Computed values

| Formula | Case | Method | Remark | Result |
|---|---|---|---|---|
| clean (001)-oriented C54 TiSi2 surface | Cl atom (bonded to Ti of the surface; one of 3 alike) of reacted GaCl3 (split into Ga (on Si) and 3 × Cl (on Ti)), adsorbed at an areal density of 0.64/nm² | r²SCAN on r²SCAN+rVV10 geometries | the thin slab distorts; the surface is metastable, as it has a lower form; other products may be lower | ground-state q_Bader(Cl) -0.67 e; q_Bader(Cl) with the core hole (hole charge included) -0.04 e; number of electrons gained by the adsorbate on core-hole formation from Bader analysis, which overestimates the charge transfer 0.48; spread of the Cl 2p3/2 initial-state shifts across like atoms (highest minus lowest) 0.08 eV |
| TiN(111), with a full layer of NH in the places of the next N | I atom (in I3Ti; bonded to Ti; accepting an H bond from N; one of 3 alike) of the adsorbed product of the step N-H* + TiI4 → N-TiI3* + HI, coverage 1.08 per nm² | RPBE ΔSCF on r²SCAN+rVV10 geometries | not checked against measurements; an idealized termination; the product may have lower forms | core-level I 3d5/2 binding-energy shift (relative to I bonded to Ti in gaseous titanium tetraiodide, after adding the adsorbate-free surface's work function) -5.07 eV |